- MgCd4Te5 (space group R3m), +0.75% uniaxial strain along [1-100]: r²SCAN volume 35.0 A^3/atom
- TiGeO4 (space group I-4m2), -2% biaxial strain in the (001) plane: PET-OMAD-S (machine-learned potential) volume 10.9 A^3/atom
- CaCu2As2 (space group P-3m1): LDA E_form -0.44 eV/atom
- Zn7Se5Te2 (space group R3m): r²SCAN E_form -0.74 eV/atom
- Sc3As2S (space group P-3m1): HSE06 (remark: without LO-TO splitting) ω_max(Γ) 298 cm^-1
- AuRhSe2 (space group R-3m): r²SCAN calculated smallest valence-to-conduction band gap at the same k-point 1.126 eV
- cotunnite-type calcium chloride (space group Pnma): r²SCAN+D3(BJ)-ATM orientationally averaged electronic relative permittivity εr,∞ 3.170, long-wavelength index of refraction (isotropic average) 1.780; vs lab value: CaCl2 (Pnnm): refractive index 1.52 (at 589 nm, 298 K)
- TiTaNbRu3 (space group P3m1): PET-MAD-S 1.6 (machine-learned potential) lowest zone-center optical phonon frequency (negative if imaginary) 123.3 cm^-1
- CaTiPt2In (space group I-4m2): GGA-PBEsol lowest zone-center optical phonon frequency (negative if imaginary) 71.93 cm^-1
- HgMoO4 (mercury(II) molybdate) (space group C2/c), +0.8% uniaxial strain along [100]: GGA-PBEsol static relative permittivity 13.2
- Sn3Si4C3 (space group R3m), +2% biaxial strain in the (0001) plane: LDA (remark: doubtful) DOS near EF (about ±0.2 eV) 0.184 states/eV per atom
- BaMgAl (space group I4/mmm), -1% uniaxial strain along [110]: HSEsol volume 31.0 A^3/atom
- Au4SbPBi2 (space group I-4): r²SCAN E_form 0.11 eV/atom
- NbRhCo4 (space group F-43m): r²SCAN (remark: doubtful) E_form -0.17 eV/atom
- Cs2Cd2SSe2 (space group C2/m), +2% biaxial strain in the (100) plane, other dimensions held: HSE06 (remark: without LO-TO splitting) ω_max(Γ) 318 cm^-1
- GaBAs2 (space group R3m), at 7.5 GPa: GGA-PBEsol lowest zone-center optical phonon frequency (negative if imaginary) 73.98 cm^-1